When FeCuCl<sub>3</sub>Br [P1] is calculated with r²SCAN, the computed E<sub>gap</sub> is 0.89 eV.
We ran HSE06 on BaAgPO4 [P-421m] and found that its computed E<sub>gap</sub> is 3.71 eV.